Calculated properties

formula  symmetry  system  functional  remark  relaxation energy in charge state 0, from the equilibrium geometry of charge state +1 [eV]  mean number of phonons emitted (Huang–Rhys factor) on relaxing in charge state 0 from the charge +1 geometry
monoclinic HfO2  P21/c  interstitial Li, net spin 0 μB at charge +1 and 1 μB at charge 0  r²SCAN  one charge is never the lowest (negative U); from an extrapolated curve; such values missed their lab check  0.66  19